TaRuBe [P-62m, #189]; r2SCAN; plasma frequency: 2.58 eV; rms Fermi velocity: 4.13 ×10⁵ m/s; resistivity times mean free path: 31.5 ×10⁻¹⁶ Ω m²; lowest plasma frequency: 2.19 eV; highest plasma frequency: 3.23 eV; resistivity times mean free path along best axis: 21.2 ×10⁻¹⁶ Ω m²
Zr4AuZn [P4/mmm, #123]; r2SCAN; plasma frequency: 3.40 eV; rms Fermi velocity: 3.38 ×10⁵ m/s; resistivity times mean free path: 15.5 ×10⁻¹⁶ Ω m²; lowest plasma frequency: 2.88 eV; highest plasma frequency: 3.64 eV; resistivity times mean free path along best axis: 13.7 ×10⁻¹⁶ Ω m²
La3Pt8Bi [R3m, #160]; r2SCAN; plasma frequency: 1.98 eV; rms Fermi velocity: 2.55 ×10⁵ m/s; resistivity times mean free path: 35.2 ×10⁻¹⁶ Ω m²; lowest plasma frequency: 1.89 eV; highest plasma frequency: 2.02 eV; resistivity times mean free path along best axis: 34.4 ×10⁻¹⁶ Ω m²
Pd2Sn4Sb [R-3m, #166]; r2SCAN; plasma frequency: 6.30 eV; rms Fermi velocity: 8.77 ×10⁵ m/s; resistivity times mean free path: 11.6 ×10⁻¹⁶ Ω m²; lowest plasma frequency: 6.12 eV; highest plasma frequency: 6.64 eV; resistivity times mean free path along best axis: 10.7 ×10⁻¹⁶ Ω m²